Relaxed structures from a DFT study of interstitial C near the interface of SiO2 on 4H-SiC(1-100)

They can include metastable forms and reference structures, such as a clean host or a free molecule. Learned potentials proposed many of the starting structures, and made any amorphous part.

A periodic cell (C161H8O138Si224, charge +1, net moment 1 μB), relaxed in HSE06:
531
Lattice="12.3112 10.0772 0 -12.3112 10.0772 0 -0.1149 0.7693 25.09" pbc="T T T"
Si -4.682 5.169 0.2
Si 4.519 5.271 0.213
C 7.808 7.011 0.208
C -4.548 7.077 0.233
C -7.684 7.202 0.15
C 4.625 7.173 0.166
H -9.255 10.045 0.198
H 3.055 10.024 0.176
Si 4.533 15.357 0.161
Si 1.486 5.295 0.346
C 1.509 7.182 0.258
Si -1.634 15.398 0.34
Si 1.485 15.394 0.295
C 1.516 17.284 0.259
Si -1.554 5.155 0.357
C -1.565 7.05 0.366
Si -4.637 15.22 0.446
C -1.535 17.197 0.619
C 6.076 14.648 1.047
C -3.15 4.542 1.133
Si -9.227 7.773 1.143
Si -6.136 7.775 1.075
Si 3.07 7.764 1.144
Si 6.182 7.756 1.056
Si -0.018 12.747 1.134
Si 6.103 12.759 1.131
Si 3.032 12.871 1.118
C -6.254 14.638 1.124
C -0.067 14.65 1.064
Si -3.119 2.695 1.233
Si -0.01 2.659 1.181
Si 3.034 2.785 1.153
C -0.007 4.545 1.195
C 3.041 4.676 1.216
Si -3.086 7.759 1.22
Si -0.02 7.762 1.188
Si 9.212 7.8 1.235
C -9.249 9.641 1.219
C -0.06 9.64 1.198
C 3.057 9.632 1.202
C 6.181 9.638 1.171
C -6.126 9.668 1.181
C -3.101 9.66 1.202
C 9.193 9.672 1.226
Si -6.206 12.756 1.2
C -3.09 14.622 1.236
C 3.033 14.766 1.175
Si 0.026 17.899 1.221
C -0.044 19.756 1.236
Si -3.084 12.772 1.29
Si -7.704 10.28 2.048
Si 1.51 10.283 2.042
Si 4.603 10.278 2.028
C -7.753 12.175 2.033
C 1.527 12.186 2.018
C 4.557 12.178 1.997
C -1.562 2.09 2.086
C 1.539 2.102 2.054
Si -10.785 10.293 2.074
Si -4.627 10.27 2.114
Si -1.564 10.263 2.111
Si 7.664 10.278 2.114
Si 10.738 10.278 2.127
C -4.655 12.171 2.098
C -1.534 12.157 2.093
C 7.635 12.169 2.072
Si -6.196 5.217 2.873
Si -3.122 5.213 2.922
Si 6.107 5.222 2.937
C -6.155 7.12 2.864
C -0.017 7.107 2.948
C 3.067 7.142 2.93
C 6.164 7.115 2.863
Si -0.035 15.3 2.916
Si 3.053 15.335 2.941
C 3.071 17.223 2.926
Si -0.023 5.207 2.965
Si 3.05 5.256 2.976
C -3.092 7.11 2.962
Si -3.099 15.306 2.992
C -3.105 17.2 2.987
C 0.002 17.198 2.968
Si -1.563 2.711 3.847
Si 1.521 2.716 3.836
C -4.661 4.599 3.801
C -1.577 4.597 3.826
C 4.585 4.602 3.838
Si -4.637 7.736 3.821
Si -1.552 7.734 3.847
Si 7.666 7.747 3.841
Si -7.694 7.754 3.796
Si 1.522 7.754 3.83
Si 4.613 7.759 3.794
C -10.793 9.644 3.842
C -7.702 9.643 3.821
C 1.511 9.643 3.819
C 4.606 9.645 3.808
Si -7.733 12.789 3.826
Si 1.519 12.792 3.807
Si 4.578 12.79 3.792
Si 7.657 12.789 3.833
C -4.656 14.676 3.833
C -1.554 14.678 3.84
C 1.507 14.682 3.811
C 4.59 14.68 3.798
Si 1.538 17.834 3.844
C 1.517 4.604 3.859
C -4.63 9.626 3.86
C -1.561 9.624 3.862
C 7.672 9.632 3.863
C 10.749 9.631 3.873
Si -4.645 12.788 3.86
Si -1.547 12.787 3.853
Si -1.549 17.823 3.855
Si -0.017 0.192 4.738
C -0.022 2.088 4.719
Si -9.249 10.267 4.717
Si -6.174 10.267 4.722
Si -3.094 10.262 4.742
Si -0.018 10.266 4.727
Si 3.056 10.267 4.699
Si 6.129 10.271 4.718
Si 9.211 10.266 4.747
C -9.259 12.163 4.715
C -6.188 12.161 4.705
C -3.093 12.162 4.726
C -0.013 12.163 4.715
C 3.05 12.163 4.688
C 6.117 12.163 4.688
C 9.205 12.162 4.72
Si -4.646 5.229 5.586
Si -1.569 5.229 5.605
Si 1.51 5.233 5.631
Si 4.591 5.233 5.61
C -7.704 7.125 5.576
C -4.636 7.12 5.592
C -1.556 7.119 5.614
C 1.52 7.127 5.612
C 4.607 7.128 5.58
C 7.672 7.123 5.609
Si -4.646 15.31 5.613
Si -1.555 15.31 5.615
Si 1.508 15.308 5.604
Si 4.595 15.306 5.578
C -1.555 17.199 5.622
C 1.523 17.202 5.616
Si -3.098 2.709 6.494
Si -0.03 2.712 6.492
C -3.103 4.598 6.482
C -0.039 4.601 6.505
C 3.055 4.601 6.509
Si -9.242 7.744 6.489
Si -6.17 7.747 6.475
Si -3.096 7.746 6.491
Si -0.023 7.746 6.507
Si 3.065 7.747 6.489
Si 6.138 7.751 6.488
C -9.254 9.634 6.488
C -6.171 9.635 6.486
C -3.091 9.635 6.504
C -0.023 9.634 6.496
C 3.054 9.635 6.475
C 6.138 9.637 6.484
C 9.22 9.636 6.511
Si -9.263 12.787 6.485
Si -6.18 12.785 6.474
Si -3.091 12.788 6.501
Si -0.024 12.787 6.487
Si 3.049 12.785 6.462
Si 6.13 12.785 6.457
C -6.186 14.673 6.481
C -3.095 14.678 6.489
C -0.029 14.677 6.501
C 3.056 14.675 6.477
C 6.126 14.672 6.458
Si -3.096 17.826 6.503
Si -0.02 17.825 6.511
C -0.021 19.712 6.506
C -7.716 12.159 7.334
C 4.593 12.158 7.317
C 7.668 12.16 7.35
C -1.557 2.091 7.397
C 1.502 2.083 7.363
Si -10.796 10.266 7.382
Si -7.713 10.263 7.361
Si -4.632 10.267 7.373
Si -1.554 10.269 7.393
Si 1.514 10.264 7.371
Si 4.596 10.264 7.352
Si 7.677 10.267 7.375
Si 10.759 10.27 7.402
C -4.638 12.161 7.357
C -1.551 12.168 7.395
C 1.507 12.158 7.35
C -6.161 7.118 8.238
Si -6.184 15.306 8.247
Si 6.129 15.304 8.227
Si -3.098 5.23 8.262
Si -0.047 5.228 8.288
Si 3.057 5.226 8.294
C -3.094 7.122 8.262
C -0.031 7.12 8.288
C 3.068 7.12 8.276
C 6.15 7.119 8.253
Si -3.095 15.309 8.27
Si -0.04 15.306 8.283
Si 3.06 15.301 8.269
C -3.095 17.201 8.275
C -0.031 17.198 8.291
C 3.069 17.195 8.267
Si 1.492 2.699 9.132
C -4.651 4.596 9.091
Si -7.682 7.733 9.136
Si 4.629 7.735 9.15
Si -4.63 7.75 9.142
C -7.707 9.617 9.121
C -4.624 9.636 9.14
C 1.507 9.63 9.145
C 4.605 9.617 9.113
C 7.687 9.635 9.145
Si -7.712 12.785 9.087
Si -4.641 12.789 9.126
Si 1.496 12.775 9.118
Si 4.599 12.784 9.069
Si 7.668 12.787 9.118
C -4.648 14.676 9.102
C 1.501 14.665 9.135
Si -1.555 2.714 9.186
C -1.582 4.605 9.212
C 1.492 4.59 9.155
C 4.613 4.597 9.175
Si -1.576 7.749 9.178
Si 1.517 7.744 9.157
Si 7.681 7.751 9.16
C -10.801 9.631 9.156
C -1.554 9.639 9.164
C 10.765 9.639 9.177
Si -1.552 12.792 9.184
C -1.576 14.684 9.208
C 4.614 14.672 9.152
Si -1.574 17.828 9.188
Si 1.522 17.822 9.152
C -9.252 12.126 9.913
C 3.06 12.124 9.898
C 6.113 12.148 9.947
Si -9.242 10.229 10.007
Si 3.07 10.229 9.99
Si -6.175 10.266 9.991
Si -3.09 10.278 10.039
Si 6.134 10.266 9.989
Si 9.224 10.276 10.044
C -6.195 12.15 9.96
C -3.108 12.161 10.018
C 9.2 12.159 10.016
C -0.01 2.096 10.105
Si -0.023 10.267 10.066
C -0.006 12.171 10.094
Si -0.014 20.347 10.085
Si -4.66 5.235 10.837
Si -4.656 15.313 10.849
Si 1.484 5.234 10.922
C -7.64 7.113 10.914
C -4.626 7.134 10.918
C 1.52 7.124 10.936
C 4.676 7.115 10.936
C 7.687 7.135 10.944
Si 1.496 15.311 10.897
C 1.526 17.202 10.925
Si 4.654 5.222 10.985
Si -1.595 5.256 11.019
C -1.598 7.148 10.979
Si -1.588 15.334 11.014
Si 4.655 15.296 10.964
C -1.595 17.228 10.992
Si -9.27 12.778 11.61
Si 3.044 12.775 11.595
C 3.038 4.589 11.743
Si -6.237 12.752 11.715
Si 6.072 12.754 11.698
C 3.043 14.663 11.723
C -3.192 4.566 11.783
Si 3.115 7.697 11.77
Si -6.132 7.803 11.808
Si -3.132 7.82 11.849
Si -0.036 7.752 11.809
Si 6.186 7.809 11.844
C -9.227 9.569 11.785
C 3.085 9.57 11.76
C -6.167 9.678 11.754
C -3.087 9.697 11.826
C 6.144 9.681 11.756
C 9.229 9.697 11.832
Si -3.096 12.764 11.793
Si 9.213 12.765 11.787
C -3.186 14.643 11.787
C 6.209 14.627 11.842
Si -0.022 17.835 11.805
Si 3.12 17.774 11.761
Si -0.01 2.749 11.919
C -0.046 4.643 11.925
C -0.027 9.62 11.852
Si -0.003 12.825 11.905
C -6.099 14.626 11.855
C -0.028 14.719 11.89
Si -3.13 17.899 11.878
C -0.006 19.7 11.881
C 1.619 2.053 12.648
Si 1.567 10.215 12.626
Si -7.712 10.279 12.645
Si 4.591 10.282 12.633
C 1.622 12.121 12.633
C -7.793 12.171 12.593
C -4.701 12.198 12.64
C 4.52 12.17 12.577
C 7.606 12.202 12.62
C -1.572 2.084 12.707
Si -10.728 10.224 12.683
Si -4.657 10.327 12.668
Si 7.655 10.34 12.658
C -1.565 12.164 12.699
Si -1.545 10.293 12.771
Si 10.772 10.29 12.782
O -3.624 4.934 13.138
O -3.617 15.031 13.137
O 3.288 6.93 13.226
O 3.296 16.999 13.21
O -0.112 7.079 13.307
O -0.071 17.158 13.298
Si 2.987 5.341 13.444
O -5.926 7.477 13.428
Si 3.002 15.411 13.424
O 6.408 7.528 13.478
O -3.332 7.55 13.472
Si -5.157 14.53 13.517
Si 7.145 14.516 13.511
O -3.325 17.66 13.513
Si 0.072 5.486 13.618
Si 0.105 15.56 13.567
H -1.639 2.475 13.731
H -1.625 12.551 13.724
O 2.119 2.533 13.928
O 2.128 12.573 13.922
O -4.989 12.919 13.874
O 7.308 12.904 13.86
H -7.669 9.824 14.049
H 4.613 9.827 14.038
O 1.691 9.611 14.111
Si -8.554 12.86 14.124
Si 3.764 12.851 14.111
O 1.562 5.263 14.184
O -10.543 9.732 14.215
O -4.698 9.694 14.174
O 7.624 9.754 14.18
O 1.578 15.321 14.164
O 3.993 4.409 14.326
Si -4.652 8.065 14.293
Si 7.683 8.132 14.346
O -1.491 9.834 14.346
O 10.846 9.813 14.349
O 4 14.476 14.304
O -0.898 15.055 14.715
O -0.901 5.005 14.82
O -5.704 5.09 14.853
O -5.69 15.206 14.852
O -8.134 12.172 15.498
O 4.196 12.187 15.492
Si 1.739 9.001 15.587
O 2.858 17.83 15.722
Si 1.816 19.079 15.652
O 2.764 7.752 15.767
O -4.658 7.735 15.872
O 0.228 8.539 15.948
Si -1.147 9.398 15.87
O 0.295 18.585 15.93
Si -1.051 19.49 15.865
O 7.713 7.9 15.954
Si -0.992 14.717 16.285
Si -0.955 4.653 16.4
O -1.351 13.15 16.45
Si 6.115 15.214 16.387
Si -6.247 15.267 16.364
O -7.196 6.41 16.503
O 5.042 6.447 16.465
O 2.278 10.216 16.514
O -1.308 3.087 16.605
O -2.361 8.608 16.55
O -2.262 18.775 16.629
O 11.629 10.712 16.726
Si -8.297 7.522 16.844
O -9.988 10.09 16.754
O -0.878 10.668 16.813
Si 3.944 7.547 16.866
Si -8.113 12.912 16.936
Si 4.153 12.937 16.925
O -2.229 15.563 16.861
O -6.839 13.884 16.956
O 5.442 13.877 16.998
O 0.473 4.921 17.149
O -2.157 5.46 17.092
O -7.655 9.012 17.132
O 2.899 13.941 17.109
O 0.393 14.978 17.115
O 2.954 3.836 17.164
O -4.849 5.171 17.23
Si -3.81 8.273 17.172
O 4.533 9.059 17.167
Si 8.609 8.371 17.262
O -4.942 15.424 17.257
Si -0.592 1.982 17.542
Si -0.671 12.09 17.463
Si 3.442 10.208 17.635
Si -8.694 10.137 17.738
O 0.879 12.477 17.694
O 0.926 2.438 17.839
Si 1.468 13.98 17.834
Si 1.533 3.937 17.898
O -4.559 9.558 17.857
O -8.098 11.635 17.94
O 4.089 11.664 17.934
Si -3.487 15.614 17.856
Si -3.496 5.49 17.995
O 7.988 9.651 18.086
O 3.225 17.185 18.205
O -3.664 7.095 18.306
O 3.224 7.102 18.252
O -3.54 17.191 18.309
O -1.329 12.208 18.928
O -3.317 14.367 18.904
O -1.263 1.858 19.005
O 2.727 9.653 18.98
O -3.383 4.342 19.154
O -9.112 9.582 19.207
O 1.783 4.393 19.426
Si -4.356 10.135 19.374
O 1.697 14.362 19.386
Si 3.021 8.143 19.479
O -4.483 11.806 19.516
Si -8.982 7.998 19.554
O -2.797 9.745 19.598
Si 8.012 10.205 19.637
O 7.935 11.866 19.841
Si -3.826 13.254 19.99
O -7.508 7.711 20.134
O 9.41 9.61 20.195
O 4.412 8.253 20.253
Si 8.603 13.335 20.343
O 1.81 7.615 20.352
O -5.365 9.304 20.377
O 6.803 9.431 20.446
O -0.557 18.247 20.372
O -0.812 8.113 20.494
Si -1.158 12.259 20.534
O 2.112 17.665 20.508
Si -1.02 2.055 20.599
O 6.445 6.723 20.592
Si -1.778 9.39 20.79
Si 1.165 4.315 20.914
Si 5.837 8.22 20.937
O -4.862 14.235 20.853
Si 1.13 14.392 20.896
O 0.227 2.998 20.999
Si -6.225 8.06 21.038
O -2.598 12.884 20.992
O -2.36 2.799 21.111
O 0.295 5.678 21.15
Si 0.45 7.296 21.13
O -0.925 10.746 21.07
O 0.044 13.197 21.06
O 0.382 15.821 21.108
Si 0.644 17.418 21.112
Si -1.592 19.319 21.051
O -5.383 6.688 21.254
O 11.483 10.661 21.262
Si -4.92 15.764 21.337
O 7.83 14.283 21.447
O -3.554 16.521 21.719
O 2.405 4.136 21.984
O -2.796 9.066 21.995
O 2.375 14.174 21.951
Si -4.505 5.67 22.173
O -3.085 6.477 22.374
O -2.118 18.597 22.418
O 5.519 8.224 22.525
O -6.832 8.396 22.491
O 0.62 7.86 22.621
O 0.636 17.986 22.623
O -5.561 15.639 22.947
Si -2.98 17.383 23
Si -2.997 7.939 23.099
O 2.956 8.93 23.123
O -9.358 9.011 23.136
Si 2.728 4.495 23.527
H -4.136 14.331 23.521
Si 2.735 14.584 23.48
Si 4.5 8.87 23.606
Si -7.816 8.959 23.615
O -4.992 5.483 23.722
Si 1.422 8.773 23.658
O -11.532 10.318 23.726
O 0.777 10.285 23.691
O 5.027 10.423 23.717
O 4.092 15.489 23.742
Si 1.435 18.895 23.674
O 4.088 5.396 23.797
O -7.316 10.522 23.759
C -4.797 15.156 23.811
O -2.184 16.204 23.821
O 1.458 5.417 23.945
O 8.108 7.966 23.899
O 7.677 10.903 23.892
O -4.643 11.024 23.888
O -1.807 10.967 23.912
O 1.476 15.532 23.888
H -1.603 5.51 24.036
O -4.362 8.26 23.953
O 10.51 10.89 23.96
O -1.706 8.158 24.057
Si -0.311 1.05 24.608
O 2.858 3.253 24.6
Si -0.31 11.109 24.571
Si -6.118 11.213 24.585
Si 6.194 11.156 24.564
Si -3.219 11.294 24.638
Si 9.083 11.261 24.642
O 2.851 13.348 24.564
O 5.979 12.764 24.749
O -0.098 2.669 24.787
O -0.083 12.728 24.76
O -6.307 12.84 24.777
O 9.086 12.882 24.827
O -3.202 12.924 24.862
